Simulation summary

H$_{2}$(ads) → 2 H(ads) on the Ir(211) surface with a preadsorbed MeCp coverage of 2.2 nm⁻², A = 1.82 nm² by rev-vdW-DF2 (remark: this method missed its lab check on clean surfaces' barriers; it may split as it lands; the barrier may be too high, as the path starts above the reactants' lowest state; the saddle is mainly another motion than the bond's breaking) → activation barrier from the adsorbed reactant 0.51 eV